Simulation summary

When CoGaAl (Cc) is calculated with r2SCAN, the volume is 12.7 Å³ per atom. We ran r2SCAN on Zn3ScN3 (R-3m) and found that its volume is 11.5 Å³ per atom. When Th₂AsON (I-4m2, #119) is calculated with r2SCAN+rVV10, the volume is 19.4 Å³ per atom. We ran r2SCAN on Bi₁₂Mn₆Mg₆BaCs₅ (Pmmm, #47) and found that its volume is 34.2 Å³ per atom.